DFT results

DFT-r2SCAN run on MoTa3W5 (space group Imm2) finished: electronic density of states near the Fermi level (within about 0.4 eV) = 0.474 states/eV per atom, alloy formation enthalpy from the I4/mmm parent compounds W5Mo4 and W5Ta4 = -40.87 meV/atom
DFT-HSE06 run on hexagonal zirconium(II) oxide, platinum at the zirconium position (3-fold site), x_Pt = 5.56% finished: electronic density of states near the Fermi level (within about 0.4 eV) = 0.076 states/eV per atom
DFT-r2SCAN run on Pt7ScCa2P3 (space group I-4m2), neutral phosphorus vacancy (4-fold site), 26-atom simulation cell finished: electronic density of states near the Fermi level (within about 0.4 eV) = 0.377 states/eV per atom
r2SCAN+rVV10 run on δ-AuSn (space group P63/mmc) finished: electronic density of states near the Fermi level (within about 0.4 eV) = 0.306 states/eV per atom
HSE12 run on NbTiGe (space group P4/nmm) finished: electronic density of states near the Fermi level (within about 0.4 eV) = 0.454 states/eV per atom
r2SCAN+SOC run on BiPd6Ti (space group P4/mmm) finished: electronic density of states near the Fermi level (within about 0.4 eV) = 0.484 states/eV per atom
DFT-PBEsol run on ZnCuRhZr (space group F222) finished: electronic density of states near the Fermi level (within about 0.4 eV) = 0.618 states/eV per atom
DFT (LDA) run on gamma-brass Al4Cu9 finished: electronic density of states near the Fermi level (within about 0.4 eV) = 0.175 states/eV per atom
DFT-HSE06 run on Nb18SeS17 (space group R3m) finished: electronic density of states near the Fermi level (within about 0.4 eV) = 0.512 states/eV per atom
WC run on Nb3Hf3Si2 (space group R-3) finished: electronic density of states near the Fermi level (within about 0.4 eV) = 1.022 states/eV per atom
WC run on manganese aluminum (space group Pm-3m) finished: electronic density of states near the Fermi level (within about 0.4 eV) = 0.973 states/eV per atom, near-EF spin polarization = -74.75 %, largest on-site spin moment = 1.808 μ_B [measured: MnAl (τ, P4/mmm): ordered moment 1.94 μB (for Mn)]
DFT-PBEsol run on ZnPd4Sc5 (space group P4/mmm), neutral palladium vacancy (site 2 of 2), 40-atom simulation cell finished: electronic density of states near the Fermi level (within about 0.4 eV) = 0.789 states/eV per atom